First-principles data

Q: What does r²SCAN give for Sr2Mn2O4Se [Pnma, orthorhombic]?
A: The theoretical minimum direct band gap is 1.53 eV.

Task: estimate the r²SCAN result for MgNiZn [I4mm, tetragonal].
Answer: maximum ρλ over the transport axes 12.3 ×10⁻¹⁶ Ω m²

Q: What does r²SCAN+rVV10 give for Cs2PuCl6 [P-3m1, trigonal]?
A: The N_v at room temperature is 2.7e+20 per cm³, the energy separation to the next valence band of the same spin is 0.00 eV and the energy offset to the valence-band maximum of the other spin channel is 0.73 eV.

Task: estimate the r²SCAN result for Fe7Ni [Im-3m].
Answer: average QTAIM charge of Fe 0.06 e and average QTAIM charge of Ni -0.43 e

Task: estimate the r²SCAN result for Ca2Ni3CuSi4 [P-4m2, tetragonal].
Answer: bare intraband plasma frequency ħω_p 5.14 eV, smallest eigenvalue of the unscreened plasma frequency tensor 3.73 eV, lowest volume plasmon energy E_p 16.40 eV, plasmonic quality factor −ε_1/ε_2 at 633 nm 0.55, α_s (opaque sample) 34 % and daylight transmission at 10 nm thickness 41 %

Q: What does r²SCAN+U give for NaLaFeWO6 [P21]?
A: The Pugh ratio (K/G) is 2.49, the longitudinal sound velocity is 5.48 km/s, the shear wave velocity is 2.80 km/s, the average speed of sound is 3.14 km/s, the Debye temperature θ_D is 405 K and the minimum lattice thermal conductivity is 1.2 W m-1 K-1.

Task: estimate the r²SCAN result for MnIn2IO8 [Cmmm, orthorhombic].
Answer: V_zz(Mn) -2.72 ×10²¹ V/m², η of the EFG at Mn 0.16, magnitude of the Mn quadrupole coupling constant 21.7 MHz, max. NQR freq. (Mn) 6.47 MHz, V_zz(In) 9.32 ×10²¹ V/m² and η of the EFG at In 0.31

Q: What does r²SCAN give for SrAgAu4 [F-43m, cubic]?
A: The orbital-resolved DOS at E_F for Sr 4d (eV⁻¹ per Sr atom) is 0.37, the orbital-resolved DOS at E_F for Ag 4d (eV⁻¹ per Ag atom) is 0.014 and the orbital-resolved DOS at E_F for Au 5d (eV⁻¹ per Au atom) is 0.091.